Calculated properties

At the GGA-PBEsol level, calcium-site titanium (11-fold site) in Ca₃OSi in Imma (1 in every 18 substituted) (remark: doubtful: the moment doesn't fit the electron count, so bands are partly filled on this k-mesh) shows a net spin moment of the cell of 1.852 μB and a largest spin moment on one atom of 1.013 μB.